{"compound": "monoclinic ordered Ge0.5Si2.5N4", "space_group": "Pm, No. 6", "system": "neutral N monovacancy (VN) (site 1 of 8), 28-atom cell", "method": "PBEsol", "net spin magnetization integrated over the cell [μ_B]": 0.957, "maximum site-projected spin moment [μ_B]": 0.197}
{"compound": "orthorhombic ordered Mg0.25Hg0.5Zn0.25S", "space_group": "Pmm2, No. 25", "system": "substitutional As impurity at the S site (AsS) (next to 4 Hg), 25% As", "method": "PBEsol", "remark": "doubtful", "net spin magnetization integrated over the cell [μ_B]": 0.428, "maximum site-projected spin moment [μ_B]": 0.162}
{"compound": "calcite-type AlBO3", "system": "substitutional Si impurity at the B site (SiB), 1 in 8", "method": "mBJ", "net spin magnetization integrated over the cell [μ_B]": 1, "maximum site-projected spin moment [μ_B]": 0.370}
{"compound": "Ga4ScAlN6", "space_group": "Cm", "system": "C substituting for N (site 2 of 6), 1 in 18", "method": "r2SCAN", "net spin magnetization integrated over the cell [μ_B]": 1, "maximum site-projected spin moment [μ_B]": 0.455}
{"compound": "rock-salt BaO", "system": "neutral O monovacancy (VO), 32-atom cell", "method": "PBE+D4", "remark": "doubtful: the moment doesn't fit the electron count, so bands are partly filled on this k-mesh", "net spin magnetization integrated over the cell [μ_B]": 1.723, "maximum site-projected spin moment [μ_B]": 0.032}
{"compound": "ScInGa2O6", "space_group": "R3", "system": "neutral Ga vacancy (site 2 of 2), 40-atom cell", "method": "r2SCAN", "net spin magnetization integrated over the cell [μ_B]": 3, "maximum site-projected spin moment [μ_B]": 0.527}
{"compound": "trigonal TiSiC2", "space_group": "P3m1, No. 156", "system": "substitutional P impurity at the C site (PC) (site 6 of 8), 1 in 24", "method": "LDA", "remark": "doubtful: the moment doesn't fit the electron count, so bands are partly filled on this k-mesh", "net spin magnetization integrated over the cell [μ_B]": 0.898, "maximum site-projected spin moment [μ_B]": 0.234}
{"compound": "Zn3S2Se", "space_group": "R3", "system": "Ga substituting for Zn (site 2 of 4), 1 in 12", "method": "PBEsol", "remark": "doubtful", "net spin magnetization integrated over the cell [μ_B]": 0.333, "maximum site-projected spin moment [μ_B]": 0.092}
{"compound": "MgSiN2", "space_group": "P3m1", "system": "C substituting for N (4-fold site), 1 in 18", "method": "PBEsol", "net spin magnetization integrated over the cell [μ_B]": 1, "maximum site-projected spin moment [μ_B]": 0.322}
{"compound": "rhombohedral ordered In0.5Al0.5As", "space_group": "R3m, No. 160", "system": "substitutional Sn impurity at the As site (SnAs) (next to 1 Al and 3 In), 25% Sn", "method": "r2SCAN", "remark": "doubtful", "net spin magnetization integrated over the cell [μ_B]": 0.306, "maximum site-projected spin moment [μ_B]": 0.119}
{"compound": "Ruddlesden–Popper Sr3Ti2O7", "space_group": "I4/mmm", "system": "N substituting for O (site 3 of 3), 3.57% N", "method": "LAK", "net spin magnetization integrated over the cell [μ_B]": 1, "maximum site-projected spin moment [μ_B]": 0.559}
{"compound": "hexagonal K6ZnS4", "space_group": "P63mc, No. 186", "system": "substitutional As impurity at the S site (AsS) (7-fold site), 6.25% As", "method": "PW91", "net spin magnetization integrated over the cell [μ_B]": 1, "maximum site-projected spin moment [μ_B]": 0.652}
{"compound": "Na3Li3CdBr8", "space_group": "C2/m", "system": "neutral Li vacancy (site 2 of 2), 30-atom cell", "method": "PBEsol", "net spin magnetization integrated over the cell [μ_B]": 0.994, "maximum site-projected spin moment [μ_B]": 0.087}
{"compound": "InGaAl2N4", "space_group": "P-42m", "system": "neutral N interstitial, 32-atom cell", "method": "LAK", "net spin magnetization integrated over the cell [μ_B]": 1, "maximum site-projected spin moment [μ_B]": 0.378}
{"compound": "orthorhombic Ta2O5", "space_group": "Pbam, No. 55", "system": "neutral Ta self-interstitial (Ta_i), 28-atom cell", "method": "PBE", "net spin magnetization integrated over the cell [μ_B]": 0.984, "maximum site-projected spin moment [μ_B]": 0.271}
{"compound": "Mg3Zn2O5", "space_group": "R-3m", "system": "N substituting for O (site 3 of 3), 1 in 20", "method": "PBEsol", "net spin magnetization integrated over the cell [μ_B]": 1, "maximum site-projected spin moment [μ_B]": 0.425}
{"compound": "sinoite (Si2N2O)", "system": "neutral Cu interstitial (Cu_i), 30-atom cell", "method": "PBEsol", "net spin magnetization integrated over the cell [μ_B]": 0.974, "maximum site-projected spin moment [μ_B]": 0.267}
{"compound": "rhombohedral KBr", "space_group": "R-3m, No. 166", "system": "substitutional Te impurity at the Br site (TeBr), under -2.4% of biaxial strain in the (111) plane, 1 in 16", "method": "PBE+D3", "net spin magnetization integrated over the cell [μ_B]": 1, "maximum site-projected spin moment [μ_B]": 0.796}
{"compound": "InGa3Se3S", "space_group": "P3m1", "system": "I substituting for Se (site 1 of 3), 1 in 12", "method": "PBE+D3", "remark": "doubtful: the moment doesn't fit the electron count, so bands are partly filled on this k-mesh", "net spin magnetization integrated over the cell [μ_B]": 0.558, "maximum site-projected spin moment [μ_B]": 0.083}
{"compound": "trigonal ordered AlAs0.75Sb0.25", "space_group": "P3m1, No. 156", "system": "neutral As monovacancy (VAs) (site 3 of 3), 32-atom cell", "method": "rSCAN", "remark": "doubtful", "net spin magnetization integrated over the cell [μ_B]": 0.333, "maximum site-projected spin moment [μ_B]": 0.018}
{"compound": "orthorhombic ordered Sn0.5Ge0.25Si0.25O2", "space_group": "Cmmm, No. 65", "system": "neutral Sn monovacancy (VSn), 24-atom cell", "method": "PBE", "remark": "doubtful: the moment doesn't fit the electron count, so bands are partly filled on this k-mesh", "net spin magnetization integrated over the cell [μ_B]": 1.045, "maximum site-projected spin moment [μ_B]": 0.270}
{"compound": "tetragonal ordered Ge2.5Si0.5N4", "space_group": "I-4, No. 82", "system": "substitutional Bi impurity at the Ge site (BiGe) (site 2 of 2), 1 in 10", "method": "LDA", "remark": "doubtful", "net spin magnetization integrated over the cell [μ_B]": 0.484, "maximum site-projected spin moment [μ_B]": 0.068}
{"compound": "rhombohedral Ca3SiO5", "system": "neutral Ca monovacancy (VCa) (site 1 of 3), 27-atom cell", "method": "PBEsol", "net spin magnetization integrated over the cell [μ_B]": 2, "maximum site-projected spin moment [μ_B]": 0.506}
{"compound": "monoclinic GeSi2O6", "space_group": "C2, No. 5", "system": "substitutional N impurity at the O site (NO) (site 2 of 3), 16.7% N", "method": "mBJ", "net spin magnetization integrated over the cell [μ_B]": 1, "maximum site-projected spin moment [μ_B]": 0.609}